First-principles data

Compound; Symmetry; Theory; Volume per atom [Å^3/atom]
Sc4Ir2Rh; R-3m; r2SCAN+rVV10; 18
HgZn2S2Se; R3m; DFT (PBEsol); 22
YScAlInN4; Cm; DFT-LDA; 11
ordered ScAgHf0.5Zr0.5S4; C2/m; PET-OMat-S (machine-learned potential); 22
K2PbSn2Se4; C2/m; DFT (PBEsol); 30
HfZrCTe; P-3m1; DFT (PBEsol); 17
V4Pd3; P6/mmm; r2SCAN+rVV10; 14
Ca6PdAu5; Cmmm; SevenNet-0 (machine-learned potential); 24
Ca2MgTe3; Immm; DFT (PBEsol); 29
CdHg3Se3Te; R3m; HSE06 hybrid DFT; 31
Ba3Mg2Zn; P4/mmm; MACE-MPA-0 (machine-learned potential); 39
Nb2NiGe2; C2/m; r2SCAN+rVV10; 15
HfTi3O8; Immm; r2SCAN+D3(BJ); 11
TlInCdGeSe4; I222; r2SCAN+rVV10; 27
SrRhBi; P21/m; PET-MAD-S 1.6 (machine-learned potential); 30
Sn2Pb3SeTe4; I4/mmm; r2SCAN meta-GGA; 33